DFT results

With PBEsol at r²SCAN's lattice, we obtain for sodium replacing gallium (Na_{Ga}) in GaN (gallium mononitride) (C3v-symmetric defect, net charge -2) an average Na–N bond length over 4 bonds to the defect Na of 2.199 Å.